Calculated properties

In2CdSiP4 in I-42m, No. 121, carriers: electrons by PBEsol, with HSE06's band energies → relative contribution of acoustic phonons to the resistivity for conduction electrons, to the nearest 5 per cent 5 %, electron density-of-states effective mass (HSE06) 0.15 m_e
(10-11)-oriented Re3AlO12 surface in R3, No. 146 by r2SCAN (remark: may be polar) → specific surface energy 0.44 J m⁻²
Nb5Sc4C4N5 in P6_3mc, No. 186 by r2SCAN → E_f -1.39 eV atom⁻¹
MgAl2GeN4 in Pmn21 by HSE06 → cell volume per atom 11.0 A^3/atom
Ca2LiGe6 in Amm2, No. 38 by r2SCAN → E_f -0.28 eV atom⁻¹
MgAl2SiN4 in P21 by r2SCAN → E_f -1.46 eV atom⁻¹
6H-SiC by AMSET without the carriers' screening of phonons (r2SCAN's bands fitted to HSE06's, with spin-orbit coupling) → relative contribution of polar optical phonons to hole scattering in the pure crystal at 900 K 86 %, best-to-worst-axis S²σ ratio at 900 K from AMSET, at the hole concentration that maximises the best-axis S²σ 2.5, AMSET best-axis power factor S²σ at optimal hole doping at 900 K 30.2 μW/(cm K²), p-type conductivity at p = 10¹⁹ cm⁻³ and 900 K (AMSET) 18 S/cm, AMSET-calculated mobility at 900 K for a hole concentration of 10¹⁹ cm⁻³ 11 cm²/(V s)
CuAg2O4 in P2_1/c, No. 14 by r2SCAN+U → E_f -0.33 eV atom⁻¹
NaK2SbSeS3 in Pnma, No. 62 by r2SCAN+rVV10 → E_f -0.98 eV atom⁻¹
WC-type HfS by Boltzmann transport at a constant relaxation time (r2SCAN's bands fitted to HSE06's, with spin-orbit coupling) → constant-relaxation-time thermoelectric power for 10²⁰ holes/cm³ at 300 K 51 μV/K, thermoelectric power factor (PF) anisotropy ratio, best/worst axis, with electron doping optimized for the best axis (T = 300 K) 1.3, complexity factor N_v*K* at an electron doping level of 10²⁰ cm⁻³ and T = 300 K 4.9, Fermi surface complexity factor at 300 K for a hole concentration of 10²⁰ cm⁻³ 3.2
LiYCd2Te4 in P3m1 by r2SCAN+rVV10 → E_f -0.98 eV atom⁻¹
Pd4BaSb4 in Cmc2_1, No. 36, spin polarization neglected by r2SCAN → calculated band gap 0.00 eV
(02-21)-oriented W3Nb surface in R-3m, No. 166 by r2SCAN → vacuum work function 4.02 eV
ScSbTe3 in R3m, No. 160, start: r²SCAN, carriers: holes by G0W0 from r2SCAN, with spin-orbit coupling where it matters, at 300 K → m*_DOS (holes, G0W0) 0.38 m_e
AlV2Ti2C3 MAX phase by r2SCAN → theoretical density 4.89 g cm⁻³, decomposition energy ΔE_d (compound minus competing phases) -5 meV per atom, cohesive energy per atom 6.44 eV atom⁻¹, N(E_F) 0.32 per eV per atom
ZnHgCuAgBr6 in P222_1, No. 17 by r2SCAN+rVV10 → magnetic moment per atom 0.00 μ_B/atom
Re2WTa in Fm-3m, No. 225 by r2SCAN, with independent particles → film extinction coefficient at 193 nm 3.48, film n at 193 nm 1.87, thickness for OD 3 at 193 nm 30 nm
(111)-oriented CuTa3 surface in Pm-3n, No. 223 by r2SCAN → vacuum work function 3.91 eV
K2TiC3N6 in R-3c, temperature: 300 by Boltzmann equation in PET-MAD, on a structure that the potential relaxed and DFT didn't → average phonon linewidth as a percentage of frequency at 300 K from a BTE calculation with a machine learning potential (MLP) 11.89 %
HgCu2SiS4 in I-4, No. 82, temperature: 600, bands: hse06, doping: 21 by Boltzmann transport at a constant relaxation time (r2SCAN's bands fitted to HSE06's, with spin-orbit coupling) → power factor S²σ at optimal electron doping at 600 K for a relaxation time of 10 fs 5.1 μW/(cm K²), maximum n-type power factor along the best axis at 600 K (τ = 10 fs) 5.4 μW/(cm K²), thermoelectric power factor (PF) anisotropy ratio, best/worst axis, with electron doping optimized for the best axis (T = 600 K) 1.2, p-type Seebeck coefficient S (CRTA, p = 10²¹ cm⁻³, T = 600 K) 200 μV/K, hole transport effective mass at 600 K and a carrier density of 10²¹ cm⁻³ 1.72 m_e, Fermi surface complexity factor at a hole concentration of 10²¹ cm⁻³ and 600 K 4.7
(201)-oriented ordered KIn0.5Ga0.5Sn2 surface in P2_1, No. 4 by r2SCAN+rVV10 → specific surface energy 0.60 J m⁻²
RaSiO3 in C2/c, No. 15 by r2SCAN → B_0 63 GPa
(110)-oriented α-ZrSi surface in Pnma, No. 62 by r2SCAN → specific surface energy 1.84 J m⁻²
Na3Cu2AuO6 in C2/m, temperature: 300 by Boltzmann equation in r2SCAN+U → orientation-averaged phonon thermal conductivity at T = 300 K from r²SCAN+U Boltzmann transport calculations 11.59 W/m·K, lattice thermal conductivity along the least conductive direction at 300 K (r2SCAN+U) 2.88 W/m·K, κ_lat anisotropy (most conductive over least conductive direction) at T = 300 K calculated with r2SCAN+U 9.2, mean relative phonon linewidth at 300 K (r2SCAN+U) 2.6 %, κ_C/(κ_P + κ_C) at T = 300 K (r2SCAN+U phonon BTE) 3.47 %